| Crystal | System | Functional | Remark | Energy referenced to the polar configuration [meV per 8-atom cell] |
|---|---|---|---|---|
| an NbOI2-type monolayer of TiOF2 | in a form with no polar shift, on its own relaxed lattice | r2SCAN | not checked against measurements; the polar form is unstable | 128.21 |